| Crystal | Space group | System | expt. | Theory | Remark | Result |
|---|---|---|---|---|---|---|
| beta-triniobium octabromide | - | - | - | r2SCAN+D3 | the highest of several in any direction; with HSE06's ε∞ | long-wavelength LO phonon frequency ωLO 302 1/cm |
| trichromium silicide | Pm-3n | - | - | r2SCANh | - | local spin moment on Cr 3.11 μ_B |
| KS8Sb5 | Pc | on the r2SCAN+rVV10 structure | optical gap = 1.82 eV (crystalline) | G₀W₀@HSE06 | - | computed band gap 2.52 eV |
| osmium(VIII) oxide | C2/c | - | - | HSE06+D3 | - | cell parameter a 9.321 Å; b-axis length 4.482 Å; cell length c 8.576 Å; β 116.65 deg |